PET-OMAD-S (machine-learned potential) gives HfTiSi4 in #38 (-1.5% [100] uniaxial strain) an average volume per atom of 15 Å3/atom. DFT (LDA) predicts that BaH2 in Pnma (+1.2% uniaxial strain along [100]) has a calculated band gap of 2.4 eV. revPBE predicts that CdHgCo4O8 in #216 has a harmonic average of the effective mass of holes over crystal directions of 7.643 m_0. DFT-PBE gives VSnSe4 in #156 a magnetic moment per atom of 0.2 μ_B/atom.